{"compound": "Ra3SiO", "space_group": "Pnma, #62", "method": "HSE06", "calculated energy band gap [eV]": 0.7}
{"compound": "Bi4Sr9Ba3Br12", "space_group": "Pmmm, #47", "method": "HSE06", "calculated energy band gap [eV]": 1.7}